DFT results

compound & symmetry & functional & energy above hull [meV/atom] & density [g/cm³] \\
\hline
K3V(PO4)2 & #164 & r2SCAN+U & 16 & 3.15 \\